DFT results

formula; symmetry; method; result
PdNi3TiZrHfAs4; Pm; DFT (r2SCAN); ρλ along the worst axis 252 ×10⁻¹⁶ Ω m²
AgCu4La5; P4/mmm; DFT (r2SCAN); "electron occupation of the 4d subshell per silver atom 9.7; band center ε_4d − E_F of occupied Ag states -5.10 eV"
Ti2CdMgO6; R3; DFT (r2SCAN); valence-band separation E_v1 − E_v2 0.03 eV
MoV2Te5Se; Cm; hybrid DFT (HSE06); calculated VBM–CBM gap 0.3 eV
AcBaPSe; R3m; hybrid DFT (HSE06); calculated VBM–CBM gap 1.6 eV
TiNaKO3; C2/c; DFT (r2SCAN); "mean Bader basin volume V_Bader of K 19.3 Å3; mean Bader basin volume V_Bader of Na 8.1 Å3; mean Bader basin volume V_Bader of Ti 7.6 Å3; mean Bader basin volume V_Bader of O 16.8 Å3"
PuCuGeTe3; P21/m; r²SCAN+rVV10; net spin moment 0.0 μ_B/atom
AlAuSm; Pnma; DFT (r2SCAN); "bare Drude plasma energy 3.34 eV; smallest principal value of unscreened ħω_p 2.74 eV; lowest-energy plasmon 13.31 eV; plasmonic quality factor −ε_1/ε_2 at 633 nm 0.23; solar absorptance α_s (opaque) 43 %; T_lum (film thickness 10 nm) 33 %"
AlNi12As3; P4/mmm; DFT (r2SCAN); "mean net atomic charge of Ni from Bader analysis -0.13 e; mean net atomic charge of Al from Bader analysis 2.02 e; mean net atomic charge of As from Bader analysis -0.15 e"
HgPd3Mg2; Cmmm; DFT (r2SCAN); "principal component of the electric field gradient at the magnesium site -0.81 ×10²¹ V/m²; magnesium electric field gradient (EFG) asymmetry parameter 0.36; magnitude of the Mg quadrupole coupling constant 3.88 MHz; highest pure quadrupole resonance frequency of magnesium 1.14 MHz"
In3Rh9Y3Si2; P-62m; DFT (r2SCAN); ΔE_f -0.9 eV/atom
CaZrSb; P4/nmm; r²SCAN+rVV10; "real part of the dielectric function at 633 nm 3.0; optical dielectric constant (imaginary part, 633 nm) 8.8"